{"compound": "amorphous Ga-Zn mixed oxide with a molar Ga-to-Zn ratio of 2:1", "system": "O atom (bonded to 2 Ga and 1 Zn; 3.09 Å from the defect) at an O vacancy (charge +2; the missing O was bonded to 2 Ga and 1 Zn; nearest metals Ga at 2.3 Å, Zn at 2.3 Å, Ga at 2.4 Å, Ga at 3.1 Å and Ga at 3.4 Å)", "method": "HSE06 on r2SCAN geometries", "remark": "such values missed their lab check; a learned potential made the glass", "quadrupole coupling C_Q of ¹⁷O [MHz]": -5.80}
{"compound": "o-hafnium oxide", "space_group": "Pca21, no. 29", "system": "carbon-for-oxygen substitution (C(O)), O site with Hf coordination number 4 and average bond distance 2.18 Å, supercell moment 0 μB for charge +6, 1 μB for charge +5, metastable atomic arrangement for charge +6", "method": "r2SCAN", "remark": "it has rearranged away from the named sites; one charge is never the lowest (negative U); an unsure charge correction; a lower structure may be missing; such values missed their lab check", "emission width at 0 K (electron capture at charge +6) [eV]": 0.50}
{"compound": "P6₃mc phase of GaN with 1.39% of its gallium atoms replaced by indium (6.1×10²⁰ cm⁻³)", "system": "periodic dopants in charge state q = 0, undoped lattice parameters from r2SCAN, w/o SOC", "method": "r2SCAN", "remark": "not checked against measurements", "dopant scattering potential for electrons (rms matrix element times cell volume, between states 0.40 Å⁻¹ apart and 0.65 eV from the band edge) [eV Å³]": 42}
{"compound": "(CH3)2NNH2* → CH3N(CH2)NH2* + H* on Rh(111) with 1.3 hfac ligands per nm² preadsorbed", "system": "1.57 nm² cell, hfac: hexafluoroacetylacetonate", "method": "optB88-vdW//rev-vdW-DF2", "remark": "the same calculation in rev-vdW-DF2 missed its lab check on clean surfaces' barriers", "activation barrier from the adsorbed reactant [eV]": 0.80}
{"compound": "Si,Ce-codoped polar orthorhombic HfO2 (Pca2₁) with 3.12% Si and 3.12% Ce on the cation sites", "system": "cell and ions relaxed to zero stress, single Hf30SiCeO64 SQS cell", "method": "PBEsol", "remark": "not checked against measurements; uncertain, as one strain is very soft", "Hill bulk modulus [GPa]": 206, "Hill shear modulus [GPa]": 102}
{"compound": "hydroxylated α-Al2O3(0001) with 15.3 bridging OH per nm²", "system": "one impact of a neutral 25 eV Ar atom, perpendicular incidence, path 1.44 Å from H lying 0.8 Å above the top and 0.95 Å from O lying at the top itself, slab temperature 0 K", "method": "r2SCAN molecular dynamics", "remark": "the total energy wasn't well conserved; one trajectory, not a mean", "greatest recoil energy of any of the slab's Al atoms [eV]": 1.68, "greatest recoil energy of any of the slab's O atoms [eV]": 4.69, "greatest recoil energy of any of the slab's H atoms [eV]": 0.67}
{"compound": "a single Ag adatom at a close-packed step of Nb(110)", "method": "transition-state theory on r2SCAN+rVV10 with PBEsol's prefactor", "remark": "this method missed its lab check on barriers; the program warned about an electronic state; the slab's magnetism may be an artefact", "rate per path of hopping along the step's foot (25 °C) [s⁻¹]": 4.6e+07, "rate per path of hopping along the step's foot (100 °C) [s⁻¹]": 3.8e+08, "rate per path of hopping along the step's foot (250 °C) [s⁻¹]": 4.1e+09, "rate per path of hopping along the step's foot (400 °C) [s⁻¹]": 1.6e+10}
{"compound": "HfZrO4 (HZO)", "space_group": "Pc, no. 7", "system": "strontium–strontium complex (Sr(Hf)–Sr(Hf)), polar orthorhombic, layer-by-layer Hf/Zr ordering on (001), defect charge -1, total spin 1/2, defect point group ≈ C1", "method": "DD-PBE0 on HSE06 geometries", "remark": "this charge is never the stable one", "net spin on all the Hf atoms [electrons]": -0.02, "net spin on all the O atoms [electrons]": 0.99, "net spin on all the Sr atoms [electrons]": 0.03, "net spin on all the Zr atoms [electrons]": 0.00}
{"compound": "GaAs (gallium arsenide)", "system": "nitrogen–vacancy complex (N(As)–V(Ga)), q = -3, C3v", "method": "RPBE at r2SCAN's lattice", "mean distance from N to 3 Ga neighbours (for the defect's N, 64-site cell, one k-point) [Å]": 1.937}
{"compound": "ZnO (zinc oxide)", "system": "copper–lithium complex (Cu(Zn)–Li(Zn)), charge 0, spin 1, about Cs symmetry, nucleus: O with 1 Cu at 1.90 Å and 3 Zn at 2.02 to 2.04 Å, 1.9 Å from the atom with the most spin, mean of 2 alike", "method": "r2SCAN on HSE06 geometries", "quadrupole coupling eQVzz/h of ¹⁷O [MHz]": -3.51, "net spin on the atom (in its Voronoi cell) [electrons]": 0.206}
{"compound": "Si0.5Ge0.5(100)-2×1 with one F saturating the dangling bond of each dimer atom", "system": "etch step F2(g) → F (on a further Ge) + F (on the site's neighbour Ge and a further Si), with the surface's Ge-Si parted (the first reaction of F2 near the Ge-Ge back bond of (*Ge)(*Si)(*SiF)GeF), near the site: one Ge that starts bonded to Si at 2.37, Ge at 2.43, Ge at 2.45 and Ge at 2.45 Å, 1.22 nm² cell", "method": "r2SCAN+rVV10", "remark": "one random arrangement of the alloy", "zero-point correction to the adsorption energy before reaction [eV]": 0.03, "zero-point correction to the reaction energy (from the separated reactants to the product) [eV]": 0.04}
{"compound": "(111) surface of germanium with every outermost atom terminated by a single hydrogen atom", "system": "etch step (*Ge)GeF3 + HCl(g) → *GeH + GeClF3(g) (HCl breaking the last Ge-Ge back bond; once the site has reacted with 2 HF), computational cell spanning 1.25 nm² in the surface plane", "method": "transition-state theory on r2SCAN+rVV10", "remark": "this method missed its lab check on barriers", "log10 of the rate of crossing the barrier in s⁻¹ (from the gas at 1 Torr, per free site, 25 °C)": -21.2, "log10 of the rate of crossing the barrier in s⁻¹ (from the gas at 1 Torr, per free site, 250 °C)": -10.7, "log10 of the rate of crossing the barrier in s⁻¹ (from the gas at 1 Torr, per free site, 600 °C)": -5.0, "log10 of the rate constant of crossing the barrier in s⁻¹ (from the adsorbed state, 25 °C)": -16.6, "log10 of the rate constant of crossing the barrier in s⁻¹ (from the adsorbed state, 250 °C)": -4.2, "log10 of the rate constant of crossing the barrier in s⁻¹ (from the adsorbed state, 600 °C)": 2.5}
{"compound": "an adatom of Cl on free-standing monolayer SnO", "method": "r2SCAN+rVV10", "remark": "not checked against measurements", "formation energy when neutral (from Cl2 gas) [eV]": -0.79}
{"compound": "ferroelectric lithium niobate", "space_group": "R3c, no. 161", "system": "gadolinium-for-niobium substitution (Gd(Nb))", "method": "HSE06", "remark": "the host's gap is unsure; 4f levels left out", "transition level above valence band (+4/+2) [eV]": 1.45, "transition level below conduction band (+4/+2) [eV]": 3.68, "transition level above valence band (+2/-2) [eV]": 1.46, "transition level below conduction band (+2/-2) [eV]": 3.67}
{"compound": "amorphous In-Ga-Zn oxide (In:Ga:Zn = 2:1:3)", "system": "O atom (bonded to 2 In and 2 Zn at 1.97 to 2.23 Å), defect-free, quenched sample 6", "method": "r2SCAN", "remark": "such values missed their lab check; a learned potential made the glass", "quadrupole coupling C_Q of ¹⁷O [MHz]": -1.86, "field-gradient asymmetry η": 0.28}
{"compound": "otherwise H-covered 3C-SiC(001)-2×1", "system": "reaction F* + H* → HF(g) (recombinative desorption) at the two atoms of one dimer (Si-F and Si-H), 1.52 nm² cell", "method": "rev-vdW-DF2//r2SCAN+rVV10", "remark": "r2SCAN+rVV10 missed its lab check on barriers; no saddle was found", "activation barrier [eV]": 3.98}